At the r2SCAN+D3(BJ) level, ordered InSe0.75S0.25 (R3m, No. 160) (biaxial ε∥ = +1%, (0001) plane) shows a lowest zone-center optical phonon frequency (negative if imaginary) of 18.95 cm^-1. At the WC level, MgN2Rh2Zn (P4/mmm, No. 123) shows a lowest zone-center optical phonon frequency (negative if imaginary) of 81.67 cm^-1. At the SevenNet-l3i5 (machine-learned potential) level, IrNiTaZn (I-4m2, No. 119) shows a lowest zone-center optical phonon frequency (negative if imaginary) of 95.14 cm^-1. At the DFT-PBEsol level, GaNaS2 (P-3m1, No. 164) shows a lowest zone-center optical phonon frequency (negative if imaginary) of 116.8 cm^-1, an average electronic part of the relative permittivity of 6.515 and a n∞ (orientational average) of 2.553. At the SevenNet-l3i5+D3(BJ) (machine-learned potential) level, HfP2O6F2 (P-3m1) shows a lowest zone-center optical phonon frequency (negative if imaginary) of 45.12 cm^-1. According to DFT-r2SCAN, AgAsBa2 (R-3m, No. 166) has a lowest zone-center optical phonon frequency (negative if imaginary) of 54.69 cm^-1, an average κL at 300 K of 0.992 W/m·K, a lattice contribution to the thermal conductivity normal to the c axis at 300 K of 1.101 W/m·K, a c-axis κ_lat at 300 K of 0.773 W/m·K and an average lattice thermal conductivity of the isotopically pure crystal at 300 K of 0.994 W/m·K. According to PET-OMAD-S (machine-learned potential), CoGeV (P63/mmc, No. 194) (-2.4% (0001) biaxial strain, out-of-plane dimension fixed) has a lowest zone-center optical phonon frequency (negative if imaginary) of 104.5 cm^-1. At the DFT-PBEsol level, BaF4Sn (Amm2, No. 38) (at the lattice parameters of BaGeF4) shows a lowest zone-center optical phonon frequency (negative if imaginary) of 88.28 cm^-1, an average electronic part of the relative permittivity of 2.910 and a n∞ (orientational average) of 1.706. At the DFT-r2SCAN level, CaF6Pb (Fm-3m, No. 225) (at 2 GPa) shows a lowest zone-center optical phonon frequency (negative if imaginary) of -61.70 cm^-1, an average electronic part of the relative permittivity of 1.985, a n∞ (orientational average) of 1.409 and an extraordinary minus ordinary refractive index of 0.000. According to DFT-r2SCAN, Ir2Ni (P-3m1) (+2% uniaxial strain along [11-20], other dimensions held) has a lowest zone-center optical phonon frequency (negative if imaginary) of 90.36 cm^-1. According to DFT-r2SCAN, Al5As4In2P3 (R3m, No. 160) (biaxial ε∥ = -0.5%, (0001) plane) has a lowest zone-center optical phonon frequency (negative if imaginary) of 35.27 cm^-1, an average electronic part of the relative permittivity of 8.470 and a n∞ (orientational average) of 2.910. According to DFT (LDA), InMg3N (Pm-3m, No. 221) has a lowest zone-center optical phonon frequency (negative if imaginary) of 154.4 cm^-1. According to rVV10, Au2Se3Si (Cmc21, No. 36) (at the lattice parameters of Au2SiS3) has a lowest zone-center optical phonon frequency (negative if imaginary) of 33.52 cm^-1. According to DFT-PBEsol, As3In4N (P3m1, No. 156) (at 1.5 GPa) has a lowest zone-center optical phonon frequency (negative if imaginary) of 29.23 cm^-1. At the DFT-r2SCAN level, Cl2Fr2K2O (I4/mmm, No. 139) shows a lowest zone-center optical phonon frequency (negative if imaginary) of 28.21 cm^-1, an average electronic part of the relative permittivity of 2.778 and a n∞ (orientational average) of 1.667. According to DFT-HSE06, Pb5SSe3Te (I4mm, No. 107) (-2.25% strain applied along the [001] axis) has a lowest zone-center optical phonon frequency (negative if imaginary) of -66.35 cm^-1.